Compound, Case, Method, Remark, Total electron-impact ionization cross section Q_ion(12 eV) [Å²], Total electron-impact ionization cross section Q_ion(15 eV) [Å²], Total electron-impact ionization cross section Q_ion(20 eV) [Å²], Total electron-impact ionization cross section Q_ion(30 eV) [Å²], Total electron-impact ionization cross section Q_ion(50 eV) [Å²], Total electron-impact ionization cross section Q_ion(70 eV) [Å²]
gaseous NtBu, name: tert-butylnitrene, binary-encounter-Bethe (BEB) theory on G0W0 levels//ωB97X-D3(BJ), not checked against measurements, 0.158, 1.13, 4.05, 8.46, 12.2, 13.1
gaseous SiOCl(OH), name: chloro(hydroxo)oxosilicon, binary-encounter-Bethe (BEB) theory on G0W0 levels//ωB97X-D3(BJ), not checked against measurements, 0.0621, 0.782, 2.74, 5.69, 8.39, 9.14
gaseous CFCl2Br, name: bromodichlorofluoromethane, binary-encounter-Bethe (BEB) theory on G0W0 levels//ωB97X-D3(BJ), not checked against measurements, 0.161, 1.64, 4.53, 8.70, 12.3, 13.1
gaseous Ni(OH)(hfac), name: (hexafluoroacetylacetonato)(hydroxo)nickel, binary-encounter-Bethe (BEB) theory on G0W0 levels//ωB97X-D3(BJ), not checked against measurements, 0.249, 1.21, 4.21, 10.8, 18.2, 21.3
gaseous AlCl2(OEt), name: dichloro(ethoxo)aluminium, binary-encounter-Bethe (BEB) theory on G0W0 levels//ωB97X-D3(BJ), not checked against measurements, 0.0964, 1.72, 5.60, 11.1, 15.5, 16.4
gaseous TaCl5(NH3), name: amminepentachlorotantalum, binary-encounter-Bethe (BEB) theory on G0W0 levels//ωB97X-D3(BJ), not checked against measurements, 0.477, 3.79, 9.93, 17.9, 24.0, 25.0
gaseous BH2(NCO), name: (isocyanato)borane, binary-encounter-Bethe (BEB) theory on G0W0 levels//ωB97X-D3(BJ), not checked against measurements, 0.0572, 0.517, 1.87, 4.19, 6.34, 6.96
gaseous OtBu, name: tert-butoxyl radical, binary-encounter-Bethe (BEB) theory on G0W0 levels//ωB97X-D3(BJ), not checked against measurements, 0.139, 0.996, 3.77, 8.08, 11.8, 12.8
gaseous As(O)H2, name: dihydridooxoarsenic, binary-encounter-Bethe (BEB) theory on G0W0 levels//ωB97X-D3(BJ), not checked against measurements, 0.212, 0.896, 2.31, 4.28, 5.85, 6.17
gaseous Nb(NtBu)H3, name: (tert-butylimido)trihydridoniobium, binary-encounter-Bethe (BEB) theory on G0W0 levels//ωB97X-D3(BJ), not checked against measurements, 0.843, 3.41, 8.30, 14.7, 19.6, 20.4
gaseous SnOBr2, name: dibromooxotin, binary-encounter-Bethe (BEB) theory on G0W0 levels//ωB97X-D3(BJ), not checked against measurements, 0.400, 2.51, 5.91, 10.1, 13.1, 13.4
gaseous GaMe2(OAc), name: (acetato)dimethylgallium, binary-encounter-Bethe (BEB) theory on G0W0 levels//ωB97X-D3(BJ), not checked against measurements, 0.377, 1.72, 5.38, 10.9, 15.7, 17.0
gaseous BH2(OSiMe3), name: (trimethylsiloxy)borane, binary-encounter-Bethe (BEB) theory on G0W0 levels//ωB97X-D3(BJ), not checked against measurements, 0.271, 1.60, 5.57, 11.2, 15.8, 16.7